Calculated properties

Compound	Space group	System	Method	Remark	Highest stable charge [e]	Lowest stable charge [e]
rhombohedral BTO	#160	Er dopant on a Ba site	DD-RSH-CAM	a further charge may be stable; this method missed its lab check	1	0.00
InAl3As4	P-43m	Hf on In's site, an ordered alloy	r2SCAN with HSE06 band edges	a further charge may be stable; this method missed its lab check	1	0.00